Computed values

At the r2SCAN+D3(BJ)-ATM level, GaYO3 (space group Pcca) shows a cell volume per atom of 12.5 Å³/atom.

According to r2SCAN, Zn2Mg2SeTe3 (space group P-4m2) has a cell volume per atom of 29.5 Å³/atom.